Calculated properties

Q: What does HSE06 on r2SCAN geometries give for a Zn atom (bonded to 4 O; 3.27 Å from the defect) at interstitial H (charge +1; as a hydroxyl; nearest metals Zn at 2.3 Å, Zn at 2.4 Å, In at 2.6 Å, In at 2.8 Å and In at 2.9 Å) in amorphous In-Zn mixed oxide with a molar In-to-Zn ratio of 1:3 (remark: such values missed their lab check; a learned potential made the glass)?
A: The quadrupole coupling C_Q of ⁶⁷Zn is 13.5 MHz.